DFT results

bare Si0.5Ge0.5(100), with buckled dimers (p(2×2)), one impact of a neutral 25 eV Ar atom, incident along the normal, aimed at a point 0.1 Å from the highest atom, which is Ge, on a line that passes 0.09 Å from Ge at the top and 1.84 Å from Ge 1.7 Å below the top, slab at 0 K by RPBE on r2SCAN geometries (remark: not checked against measurements; a longer run might end differently; one trajectory, not a mean) -> lasting energy change (of the relaxed slab and whatever left it, at rest, over the untouched slab and the free projectile) 3.05 eV
bare amorphous Al2O3, one impact of a neutral 35 eV Ar atom, incident along the normal, aimed at a point 0.1 Å from the middle of the widest gap between the top atoms, on a line that passes 0.60 Å from O 1.6 Å below the top and 1.78 Å from Al 1.7 Å below the top, slab at 0 K by RPBE on r2SCAN geometries (remark: not checked against measurements; one trajectory, not a mean; a learned potential made the glass) -> lasting energy change (of the relaxed slab and whatever left it, at rest, over the untouched slab and the free projectile) 2.60 eV